Computed values

Crystal  Symmetry  Case  Functional  Remark  Result
tetragonal ordered Hf$_{0.5}$Zr$_{0.5}$TaGe  #107  +1% uniaxial strain along [110]  r2SCAN  without LO-TO splitting  highest Γ-point phonon frequency 241 1/cm
cubic ordered Mg$_{0.75}$Hg$_{0.25}$Te  #215  -  HSE06  -  average volume per atom 34.1 Å³ per atom
ScIrAg6  Fm-3m  on the lattice of ScIrRh6  PBEsol+SOC  doubtful  density of states within about 0.2 eV of the Fermi energy 0.523 states/eV per atom
anti-NiAs-type rhodium monoboride  -  -  HSE06  -  density of states within about 0.2 eV of the Fermi energy 0.093 states/eV per atom